First-principles data

| Compound | Symmetry | Case | Functional | Remark | Result |
|---|---|---|---|---|---|
| amorphous InGaZnO4 of low density (5.53 g/cm³) | - | O atom (bonded to 1 In, 1 Ga and 1 Zn at 1.81 to 2.16 Å), defect-free, quenched sample 7 | HSE06 on r2SCAN geometries | such values missed their lab check; a learned potential made the glass | ¹⁷O quadrupole coupling C_Q (eQV_zz/h) 5.65 MHz |
| the gas-phase dissociation MoCl3(OiPr) → MoCl3 + OiPr | - | - | PBE0-D3(BJ)//ωB97X-D3(BJ) | not checked against measurements | bond dissociation energy at 0 K 3.33 eV |
| antipolar o-HfO2 (Pbca) with 12.5% of cation sites occupied by In and 12.5% by Nb | - | zero stress, one Hf24In4Nb4O64 special quasirandom structure (SQS) | DFT (r2SCAN) | not checked against measurements | pseudocubic lattice parameter, shortest axis 4.999 Å; bpc (apc ≤ bpc ≤ cpc) 5.064 Å; largest of the three pseudocubic cell lengths 5.224 Å |
| surface reaction cyclo[CH(SiCl2)CHCHCHCH](ads) → cyclo[CH(SiCl)CHCHCHCH](ads) + Cl(ads) on PtSi(011) (Si termination, b < a < c setting) | - | - | r2SCAN+rVV10//rev-vdW-DF2 | not checked against measurements | reaction energy with each species adsorbed separately -0.30 eV |
| WOCl4 on a (2×2)-O overlayer at hcp hollows on Ru(0001), θ_O = 1/4 ML | - | associative (non-dissociative) adsorption at 0.99 nm⁻² | r2SCAN+rVV10 | at best metastable, as a reacted form is lower in r2SCAN+rVV10 | total Bader charge summed over the adsorbate atoms, net of nuclear charge -0.52 e; adsorption-induced work function change 0.58 eV |
| a-InZnO (In:Zn = 5:1) | - | O vacancy (charge +1; the missing O was bonded to 3 In; nearest metals In at 2.0 Å, In at 2.0 Å, In at 2.3 Å, Zn at 3.4 Å and Zn at 3.5 Å) | LAK on r2SCAN geometries | not checked against measurements; a learned potential made the glass; it may ionize in a larger cell; this form is never the stable one in HSE06 | standard deviation of the complete electron paramagnetic resonance line shape from hyperfine coupling to indium, gallium and hydrogen nuclei 303.1 mT; overall ESR hyperfine broadening from In, Ga and H nuclei (standard deviation σ, single dominant nucleus excluded) 44.8 mT; spin-density participation ratio normalised to a cell of about 170 atoms 0.060 |
| adsorbed SiCl4 on alpha-quartz SiO2(0001), 9.7 geminal SiOH/nm² | - | associative (non-dissociative) adsorption at 0.70 nm⁻² | CCSD(T)-corrected RPA+rSE//r2SCAN+rVV10 | not checked against measurements | E_ads (negative for stable adsorption) -0.30 eV |
| tin-doped silicon (Fd-3m) with a substitutional dopant concentration of 9.2×10²⁰ cm⁻³ (1.85 at.%) | - | neutral dopants on a regular lattice, r2SCAN cell of the dopant-free crystal, SOC off | DFT (r2SCAN) | not checked against measurements | no. of free carriers per dopant (host conduction or valence band) 0.00 |
| hydroxylated monoclinic ZrO2(-111), with 4.5 bridging OH per nm² | - | reaction O-H* + Ru(tmm)(CO)3 → O-Ru(CO)3(tmm·H)* (Ru(tmm)(CO)3 = tricarbonyl(trimethylenemethane)ruthenium) at a full inhibitor layer of bis(dimethylamino)dimethylsilane (bound by SiMe2(NMe2)2 + H* → SiC4H12N* + C2H7N; 2.3 per nm²), less one molecule per cell,, 1.33 nm² cell | r2SCAN+rVV10 | not checked against measurements | ΔE‡ relative to the separated reactants 0.28 eV; surface reaction barrier starting from the adsorbed state 1.29 eV; ΔETS, inhibited minus uninhibited surface, each at its best site 0.06 eV; ΔE_rxn (separated reactants → adsorbed products) -0.29 eV |
| free pair of neutral hydrogen and tantalum atoms | - | stationary Ta atom bombarded by H at the stated lab energy, classical treatment, repulsive wall only, lowest state found | scalar-relativistic r2SCAN | not checked against measurements | cross-section for nuclear stopping at an energy of 101 eV 1.31 eV Å²; cross-section for nuclear stopping at an energy of 302 eV 1.91 eV Å²; cross-section for nuclear stopping at an energy of 1006 eV 2.47 eV Å²; cross-section for nuclear stopping at an energy of 3017 eV 2.75 eV Å² |
| clean TiN(100) | - | full inhibitor layer of benzotriazole (bound by benzotriazole → C6H4N3* + ½ H2), 1.78 nm² surface unit cell, packing density 5.0 molecules/nm² | RPBE//r2SCAN+rVV10 | r2SCAN+rVV10 missed its lab check on layers' densities and losses; its electronic state is in doubt | layer-averaged reaction energy per molecule -0.06 eV; ΔE for re-adding the most weakly bound molecule to the layer 2.09 eV |
| gas-phase reaction SrH2 → SrH + H | - | - | CCSD(T)//PBE0-D3(BJ) | not checked against measurements | BDE at 298 K 236.1 kJ/mol |
| Hdmap adsorbed on Ni/Si-terminated NiSi(010) (axes b < a < c) | - | Hdmap: 1-dimethylamino-2-propanol | rev-vdW-DF2 | this method missed its lab check | adsorption energy (negative values indicate binding) -1.35 eV; formation energy w.r.t. CH4(g) + H2O(g) + NH3(g) + H2(g) 3.16 eV |
| an O vacancy near the interface of amorphous Al2O3 on amorphous In3GaZn2O8 | - | 2.0 Å into the amorphous Al2O3 from interface 1, at a site bonded to 2 Al + 1 In | hybrid DFT (HSE06) | one site in one model; this method missed its lab check | Fermi-contact term A_iso for In-115, atom of highest spin density, q = +1 9551.5 MHz |
| HfO2/SiO2 on Si(110) | - | interstitial H (charge +1; 1.5 Å into the amorphous SiO2 from the SiO2/HfO2 interface nearest the channel's lower face; nearest its centre are H at 0.0 Å, O at 1.0 Å and Si at 2.2 Å) in a stack | PBEsol on HSE06 geometries | atoms' shifts narrowly missed their lab check; one small model of the interface | initial-state contribution to the defect-induced Si 2p binding-energy shift of an atom 3.0 Å from the defect's center 0.54 eV; initial-state contribution to the defect-induced O 1s binding-energy shift of an atom 3.0 Å from the defect's center 0.60 eV; initial-state contribution to the defect-induced O 1s binding-energy shift of an atom 3.2 Å from the defect's center 0.28 eV; initial-state contribution to the defect-induced Hf 4f binding-energy shift of an atom 3.4 Å from the defect's center 0.38 eV; initial-state contribution to the defect-induced O 1s binding-energy shift of an atom 3.4 Å from the defect's center 0.82 eV; initial-state contribution to the defect-induced O 1s binding-energy shift of an atom 3.5 Å from the defect's center 0.31 eV |
| GaN | - | Si_Ga–V_Ga complex, charge -1, spin 1/2, about C1 symmetry, nucleus: Ga with 4 N at 1.92 to 1.96 Å, 1.92 Å from the atom with the most spin, the lower in isotropic coupling's size of 2 such | hybrid DFT (HSE06) | the isotropic part lacks core polarization | Fermi contact term for ⁶⁹Ga -102 MHz; axial hyperfine coupling constant b of ⁶⁹Ga (with A∥ = a + 2b) 1.04 MHz |
| CsCl-type RhAl(110) with surface roughness modeled by 0.25 monolayer of host atoms added at random lattice positions | - | averaged over 2 configurations, surface cell area 100 Å² | DFT (r2SCAN) | not checked against measurements; a wider cell would probably scatter more | fraction of reflected electrons with conserved in-plane wavevector 0.65; interband reflection probability of electrons 0.27 |
| SOCl2 adsorbed on hydroxylated monoclinic HfO2(-111), with 2.3 terminal OH and 2.3 bridging OH per nm² | - | coverage 0.76 per nm², intact | RPBE-D3//r2SCAN+rVV10 | not checked against measurements; partly dissociated, with a bond stretched by over 18%; at best metastable, as a reacted form is lower in r2SCAN+rVV10 | E_ads (negative for stable adsorption) -0.81 eV |
| bare C54-TiSi2(001) | - | Sn atom (in C2H6NSn; bonded to N, and to Si of the surface) of reacted Sn(NMe2)4 (split into C2H6NSn (on Si and Ti), 2 × C2H6N (on Ti) and C2H6N (on Si)), coverage 0.64 per nm² | RPBE ΔSCF on r2SCAN+rVV10 geometries | not checked against measurements; the thin slab distorts; the surface is metastable, as it has a lower form; other products may be lower | core-level Sn 3d5/2 binding-energy shift (relative to Sn bonded to 4 N in gaseous Sn(NMe2)4, after adding the adsorbate-free surface's work function) -2.24 eV |
| V_O defect in the interface region of Si4O5N2 on Si(001) | - | 0.3 Å into the amorphous Si4O5N2 from interface 1, total charge 0, reaction: Si-Si + HF → Si-F + H-Si | RPBE | one path at one site in one model; not checked against measurements | apparent reaction barrier measured from the isolated neutral site and gaseous HF 1.61 eV; EFS − E(site⁰) − E(HF, gas) -0.70 eV |
| Cu substituting for Al at the metastable form of the coincidence interface of Al-terminated θ-CuAl2(001) with Ta-terminated WC-type TaN(0001) | - | TaN strained 0.1% and -3.7% to fit a 3:15 surface-cell match at 15°, antisite density one per 1.08 nm² | DFT (r2SCAN) | this method missed its lab check; an idealized interface, with no sites tried inside the TaN; the clean interface may be only metastable; the host has moments that may be an artifact; the conductor would break within itself first; the fracture surfaces are metastable | work-of-separation change per antisite atom, Rice–Wang, TaN fracture surface (embrittling if negative) -0.81 eV; change in the ideal work of separation per unit area, antisite on the TaN fracture surface -0.12 J/m^2 |
| the gas-phase reaction Ag(hfac)(CO) → Ag(hfac) + CO | - | hfac: hexafluoroacetylacetonato | PBE0-D3(BJ) | not checked against measurements | BDE at 298 K 106.6 kJ/mol; reaction entropy change at 298 K, 1 bar 145 J/(mol K) |
| 3-atom copper nucleus on the clean AlN(10-10) surface | - | energetically preferred flat adsorption geometry | r2SCAN+rVV10 | - | shortest Cu-Cu internuclear distance in the cluster 2.32 Å; nearest-neighbor distance to a surface N atom 1.93 Å; total Bader charge of the cluster -0.27 e; Hirshfeld-partitioned net spin moment on the supported cluster 0.6 μB; adhesion energy of the cluster to the support, without cluster relaxation energy (positive = attractive) 5.32 eV |
| Cu | Fm-3m | S atom adsorption on the (111) surface, S adsorbed at a mid-terrace hcp site, coordinated to 3 terrace Cu atoms, on unreconstructed stepped (557) with 12.4 Å terraces and close-packed, square-microfacet A steps, one S every 7.6 Å along the step direction | DFT (PBEsol) | - | height relative to the unrelaxed terrace 1.62 Å; minimum S-Cu distance 2.19 Å |